Computed values

SO2 (space group No. 19); HSE06+D3; theoretical Eg 4.49 eV